DFT results

Within r2SCAN+rVV10, LiC₃O₃N₃H₃Cl (R3m, #160) is found to have a ⟨q_Bader⟩(Li) of 0.91 e, a ⟨q_Bader⟩(C) of 2.05 e, a ⟨q_Bader⟩(O) of -1.29 e, a ⟨q_Bader⟩(N) of -1.33 e, a ⟨q_Bader⟩(H) of 0.52 e and a ⟨q_Bader⟩(Cl) of -0.77 e.
Within r2SCAN, YPd₄Si (Cmmm, #65) is found to have a bulk modulus K of 155 GPa.